Calculated properties

Q: What does DFT (PBEsol) give for Sr2TiSnO6 [I4/m] (-0.75% uniaxial strain along [001])?
A: The electron effective mass is 0.64 m₀.

Q: What does DFT (PBEsol) give for GaLiSSe [I2_12_12_1, #24]?
A: The electron effective mass is 0.28 m₀.

Task: estimate the DFT (PBE) result for 33R-SiC [R3m, #160] (uniaxial strain ∥ [1-100]: +1%, transverse dimensions constant) (remark: doubtful: the k-points may have missed a band edge, or a crossing of bands).
Answer: electron effective mass 0.50 m₀
As measured, unstrained SiC (alpha, wurtzite, P63mc) has an electron mass of 0.6 m_e (300 K).

Q: What does DFT (PBEsol) give for SnGe4SiN8 [Pm, #6] (uniaxial strain ∥ [100]: -2.4%, transverse dimensions constant)?
A: The electron effective mass is 0.27 m₀.

Task: estimate the DFT (PBE) result for Sn3PbBa2O9 [P4/mmm, #123] (uniaxial strain ε = +1% along [100]).
Answer: electron effective mass 0.18 m₀

Q: What does PBE+D3(BJ) give for WMo3S8 [Imm2, #44] (uniaxial strain ε = +1.5% along [001]) (remark: doubtful)?
A: The electron effective mass is 0.60 m₀.

Q: What does DFT (PBE) give for PtRb2C2 [P-3m1, #164]?
A: The electron effective mass is 0.30 m₀.

Q: What does DFT (PBE) give for Na3PS2Se2 [Fmm2]?
A: The electron effective mass is 0.65 m₀.

Q: What does DFT (r2SCAN) give for Mo2W2STe7 [Pm, #6] (uniaxial strain ε = -2% along [100]) (remark: doubtful)?
A: The electron effective mass is 0.50 m₀.

Task: estimate the PW91 result for ZrAl2PbO6 [P4/mmm, #123] (in the BaAl2ZrO6 lattice).
Answer: electron effective mass 0.71 m₀

Q: What does DFT (PBEsol) give for NbTaN2 [Imm2, #44]?
A: The electron effective mass is 0.45 m₀.

Q: What does GFN1-xTB (tight binding) give for GeSi7C8 [R3m, #160] (+0.8% biaxial strain parallel to (0001))?
A: The electron effective mass is 0.58 m₀.

Q: What does DFT (PBEsol) give for Pb2LaTaO6 [Pmm2] (at 1.5 GPa)?
A: The electron effective mass is 0.39 m₀.

Task: estimate the DFT (PBE) result for Cs2Ge2Cl3Br3 [Cm] (at 2 GPa).
Answer: electron effective mass 0.13 m₀

Q: What does DFT (PBE) give for SiGe [P3m1, #156]?
A: The electron effective mass is 0.28 m₀.

Q: What does DFT (PBEsol) give for BaSrTi2O6 [P4mm]?
A: The electron effective mass is 0.57 m₀.

Q: What does DFT (PBE) give for PdZnO2 [Pmna, #53] (+2% biaxial strain parallel to (010))?
A: The electron effective mass is 0.48 m₀.

Q: What does DFT (PBEsol) give for SiO2 [C2/c]?
A: The electron effective mass is 0.55 m₀.
In experiments on SiO2 (amorphous), the electron mass is 0.5 m_e (film, tunnelling effective mass, thermally grown thin oxide, Fowler-Nordheim tunnelling).

Q: What does DFT (PBE) give for AlIn3P2As2 [R3m, #160] (uniaxial strain ε = +1.5% along [1-100]) (remark: doubtful: the gap is so narrow that the bands may be inverted)?
A: The electron effective mass is 0.03 m₀.

Task: estimate the vdW-DF2 result for Ba3ZrTi2O9 [P4mm].
Answer: electron effective mass 0.69 m₀

Q: What does DFT (PBEsol) give for BaPbZrSnO6 [P4mm] (at 5 GPa)?
A: The electron effective mass is 0.45 m₀.

Task: estimate the PBE+D3 result for a 2D sheet of GaIn3Te2Se2 (uniaxially strained in-plane by -1%, normal to a shortest lattice vector).
Answer: electron effective mass 0.20 m₀

Q: What does DFT (LDA) give for Li2PbHfSe4 [Pmm2] (remark: doubtful)?
A: The electron effective mass is 0.42 m₀.

Q: What does LDA+U give for Ti2PbSrO6 [Imm2, #44] (uniaxial strain ε = +3% along [001])?
A: The electron effective mass is 0.94 m₀.

Task: estimate the vdW-DF-cx result for La3Si2N3O4 [Immm, #71] (+1.5% biaxial strain parallel to (001)).
Answer: electron effective mass 0.51 m₀

Q: What does TPSS give for Zr2SrBaO6 [Fm-3m, #225]?
A: The electron effective mass is 0.50 m₀.

Q: What does DFT (PBEsol) give for CdMgGe2P4 [I-4, #82] (-1.2% biaxial strain parallel to (001)) (remark: doubtful)?
A: The electron effective mass is 0.16 m₀.

Task: estimate the DFT (PBE) result for GaAl2N3 [P3m1] (-1% biaxial strain in the (0001) plane).
Answer: electron effective mass 0.28 m₀

Task: estimate the DFT (PBEsol) result for monoclinic HfO2 (+1% biaxial strain parallel to (010)).
Answer: electron effective mass 1.55 m₀

Task: estimate the rev-vdW-DF2 result for Mo2SeTe3 [P3m1, #156] (-1.2% biaxial strain parallel to (0001)).
Answer: electron effective mass 0.47 m₀

Task: estimate the DFT (r2SCAN) result for NbPb2BiO6 [Pmm2, #25].
Answer: electron effective mass 0.57 m₀

Task: estimate the DFT (r2SCAN) result for AlScO3 [R-3c, #167].
Answer: electron effective mass 2.25 m₀